Calculated properties

HSE06 on r2SCAN geometries gives borosilicate glass with four B for every 15 Si, containing one interstitial Rh atom (EF = E_CBM − Eg/2) (remark: not checked against measurements; the glass is a bond-switching model) a preferred charge state of 1 e. HSE06 on r2SCAN+rVV10 geometries predicts that layered hexagonal (held flat) AlN with Mg on 12.5% of the cation sites and Zr on 12.5% of the cation sites, with the dopants filling whole columns along c (Al36Mg6Zr6N48 periodic cell, no epitaxial constraint, relaxed lattice) (remark: this method missed its lab check) has a calculated VBM–CBM gap (counting any defect levels) of 3.0 eV. a mean-field microkinetic model on r2SCAN+rVV10//rev-vdW-DF2 (worse than guessing on published processes) predicts that thermal ALD of TiSi on Si-terminated TiSi(210) (axes b < c < a) from TiCpCl3, then SiH2I2 (doses: 10 Pa for 2 s then 100 Pa for 10 s, with 5 s purges) (remark: this model missed its lab check; the model has no sink for the precursor's carbon, so any that stays limits growth; some by-products' volatility is assumed; no growth of TiSi, with solid SiC favoured; that may be false, as this functional puts deposition too far uphill; not yet steady) has a net growth per cycle (GPC) of Si at 300 °C of 0.00 atoms/nm² and a net growth per cycle (GPC) of Ti at 300 °C of 0.00 atoms/nm². transition-state theory on r2SCAN+rVV10 predicts that the reaction O-GeCl3* + H2O → O-GeCl2(OH)* + HCl (co-reactant's ligand exchange; following O-H* + GeCl4 → O-GeCl3* + HCl; the grafted Ge is bonded to one O of the surface) on low-cristobalite SiO2(101) carrying 4.9 single (Q³) SiOH groups per 100 Å² (1.63 nm² supercell) (remark: this method missed its lab check on barriers) has a base-10 logarithm of the forward reaction rate constant (s⁻¹) from the adsorbed complex at 300 °C of 5.2 and a base-10 logarithm of the forward reaction rate constant (s⁻¹) from the adsorbed complex at 400 °C of 6.0. r2SCAN with HSE06 band edges predicts that interstitial K in luzonite Ga3AlAs4 (P-43m) (an ordered alloy, with the pure elements as reservoirs) (remark: a lower state may be missing; not checked against measurements) has a ΔHf (EF = E_VBM + Eg/2) of 2.54 eV and a defect charge state q (EF at midgap) of 1 e. rev-vdW-DF2 gives 5-layer MoS2 with AbA BcB CaC AcA BaB stacking (sites labeled bottom to top, uppercase for anions and lowercase for cations) (remark: not checked against measurements; this method probably binds layers somewhat too strongly) an interlayer E_bind (per interface) of 22.69 meV/Å². r2SCAN gives niobium incorporated on the aluminum sublattice (Nb_{Al}) in ordered Ga0.75Al0.25P (P-43m, cubic) (alloy with an ordered atomic arrangement) (remark: the spin is unsure) an unpaired-electron count n_unp at a net charge of +2 of 0.0, an unpaired-electron count n_unp at a net charge of +1 of 1, an unpaired-electron count n_unp at a net charge of 0 of 2, a Nb local moment for q = +1 (PAW sphere) of 0.68 μ_B and a Nb local moment for q = 0 (PAW sphere) of 1.25 μ_B. r2SCAN-D4//rev-vdW-DF2 predicts that the sublimation Ga2(C5H9O2)2(C4H9)4(s) → Ga2(C5H9O2)2(C4H9)4(g) (C5H9O2 has SMILES [O-]CC1CCCO1, C4H9 has SMILES [CH2-]C(C)C) (hypothetical molecular solid isotypic with the aluminum analogue, P-1, Z(primitive) = 1) (remark: the same calculation in rev-vdW-DF2 missed its lab check on differences between like compounds) has a ΔE_sub (static, no vibrations) of 150.5 kJ mol⁻¹, a heat of sublimation at 298 K of 147.9 kJ mol⁻¹ and a dispersion component (D4) of the static energy of sublimation of 104.5 kJ mol⁻¹. RPBE on r2SCAN geometries predicts that substitutional Sn on the Mo site in amorphous MoN (averaged over sites) (remark: not checked against measurements; a learned potential made the glass; sites were chosen for an easy hop of the host's atom) has a dopant–vacancy pair binding energy, adjacent Mo vacancy, positive if attractive of 0.72 eV. LDA gives a bilayer of BiTeI (Te-Bi-I from the bottom) in AbC BcA stacking (sites labeled bottom to top, uppercase for anions and lowercase for cations) (remark: not checked against measurements) an Ev vs. top-surface vacuum level of -5.926 eV and a CB edge position vs. top vacuum level of -4.740 eV. rev-vdW-DF2 predicts that the reaction Mo(CO)6* → Mo(CO)5* + CO* on Mo/Si-terminated tetragonal MoSi2(110) (remark: this method puts whole depositions too far uphill; a pose with a barely broken bond is lower) has a ΔEr (each adsorbed species calculated separately) of -2.52 eV. harmonic transition-state theory on RPBE//rev-vdW-DF2 gives the elementary step CH3NH* + * → CH3* + NH* on Al-terminated Ni2Al3(10-11) a log10 of the forward rate constant in s⁻¹ at 200 °C of -9.7, a log10 of the forward rate constant in s⁻¹ at 300 °C of -5.6, a log10 of the forward rate constant in s⁻¹ at 400 °C of -2.6 and a log10 of the reverse rate constant in s⁻¹ at 300 °C, per site at unit coverages of -13.1. PBE0-D3(BJ)//ωB97X-D3(BJ) predicts that the insertion channel of the gas-phase GeH2 + SnCl2 reaction leading to Sn(GeH2Cl)Cl (remark: the bond is only partly broken in the product) has a reaction enthalpy ΔHr (298 K) of -153.3 kJ mol⁻¹. r2SCAN+rVV10 gives the ligand transfer O* + COF2 → O-COF* + F*, which hands F to a top In atom (originally bonded to 5 O) on (111)-oriented bixbyite In2O3 with a clean surface (1.78 nm² surface cell) (remark: the saddle covers only a later part of the step) a Bader charge on the reacting In atom in the transition state of 1.99 e, a Bader charge on the reacting O atom in the transition state of -1.28 e, a Bader charge on the reacting C atom in the transition state of 2.40 e and a Bader charge on the reacting F atom in the transition state of -0.68 e. transition-state theory on RPBE//r2SCAN+rVV10 gives the etch step *InBr2 + Br2(g) → *InBr2-Br + Br (on 1 As), where Br is shared with In (Br2 splitting its Br-Br bond; once the site has reacted with 2 Br2) on (110)-oriented InAs with a clean surface (1.57 nm² surface cell) (remark: not checked against measurements; a higher saddle may lie on the way; a lower path may exist; the saddle covers only a later part of the step; the saddle may be that of another motion) a log10 of the barrier-crossing rate constant in s⁻¹ from the initial state, 25 °C of 3.2, a log10 of the barrier-crossing rate constant in s⁻¹ from the initial state, 250 °C of 7.1 and a log10 of the barrier-crossing rate constant in s⁻¹ from the initial state, 600 °C of 9.2. LAK on r2SCAN geometries predicts that an O atom (bonded to 3 Ga; 3.03 Å from the defect) at an O vacancy (charge +2; the missing O was bonded to 1 In and 2 Ga; nearest metals Ga at 1.7 Å, Ga at 1.8 Å, In at 2.1 Å, Ga at 2.9 Å and Ga at 3.2 Å) in amorphous In-Ga mixed oxide with a molar In-to-Ga ratio of 1:1 (remark: such values missed their lab check; a learned potential made the glass; includes a lasting rearrangement of the glass) has an electric quadrupole coupling constant C_Q of the O-17 nucleus of 5.22 MHz. r2SCAN on PBEsol geometries predicts that iridium atoms randomly occupying ruthenium lattice sites in ruthenium (Ru) (P6_3/mmc, hexagonal) (c = 6.2/100 per lattice site) has a Fermi-level DOS per atom of 0.88 states/(eV atom). DD-RSH-CAM gives iridium incorporated on the cadmium sublattice (Ir_{Cd}) in wurtzite cadmium sulfide a lowest stable charge state of 0.00 e. r2SCAN+rVV10//rev-vdW-DF2 predicts that the reaction Ir(EtCp)(chd)* → Ir(chd)* + (EtCp)* on Ir(111) precovered with 3.7 NH per nm² (1.61 nm² cell, chd: 1,3-cyclohexadiene) (remark: the same calculation in rev-vdW-DF2 missed its lab check on clean surfaces' barriers; the layer has a lower arrangement that the search missed; the search may have missed a lower arrangement of the layer; DFT didn't follow the whole path; the saddle is mainly another motion than the bond's breaking) has an activation barrier relative to the adsorbed reactant of 0.90 eV. r2SCAN predicts that the 11 non-hydroxyl O atoms (those within 4 Å of the defect) at interstitial H (charge +1; as a hydroxyl; nearest metals Zn at 2.4 Å, In at 2.5 Å, Zn at 2.6 Å, Ga at 2.8 Å and Zn at 3.5 Å) in amorphous indium gallium zinc oxide with an atomic ratio of In:Ga:Zn = 1:3:2 (remark: not checked against measurements; a learned potential made the glass; without the cell's charged background, about 0.2 eV higher per unit of positive charge) has a mean initial-state ΔEB(O 1s) relative to the same atoms with no defect of 0.15 eV. LDA gives polar orthorhombic HfO2 (space group 29) with cation-site Sc at 12.5% and compensating O vacancies on 3.12% of the O sublattice (Hf28Sc4O62 SQS (one configuration), (111) film strained biaxially by -2%, collective polarization reversal with role reversal of polar and spacer layers) (remark: not checked against measurements) a polarisation switching barrier of 69.0 meV per formula unit, a reaction energy of polarization switching, E_final − E_initial, without dopant rearrangement of 45.6 meV per formula unit and a spontaneous polarisation along c, taken as half the switched charge of 52.8 μC cm⁻². HSE06 ΔSCF predicts that an O atom (bonded to 1 H at 0.98 Å and 2 Hf at 2.17 to 2.26 Å; bonded to the added H; 2.1 Å into the amorphous HfO2 from the interface) at interstitial H (charge +1; 1.9 Å into the amorphous HfO2 from the interface) in a stack of HfO2 on Al2O3 (both amorphous) (remark: atoms' shifts narrowly missed their lab check; one small model of the interface; includes a wider rearrangement of the stack) has an O 1s BE shift (reference: mean peak position inside the amorphous HfO2, defect absent) of 1.73 eV. HSE06+D3(BJ) predicts that a normal Hf-O bond near the interface of a-HfO2 on a WS2 monolayer (2.2 Å into the amorphous HfO2 from interface 1, total charge 0, reaction: Hf-O + HF → Hf-F + H-O) (remark: one path at one site in one model; the start was held apart, and is no minimum; a doubtful saddle; no saddle lies above both ends; not checked against measurements) has an Ea (forward) of 0.00 eV. r2SCAN on HSE06 geometries predicts that vanadium incorporated on the silicon sublattice in zinc-blende Si0.5Ge0.5 (F-43m, cubic) (an ordered alloy, charge -1, spin 1, about Td symmetry, nucleus: Ge with 4 Si at 2.39 to 2.40 Å, 6.06 Å from the atom with the most spin, mean of 12 alike) has a spin density integrated over the atom's Voronoi cell of -0.004 electrons.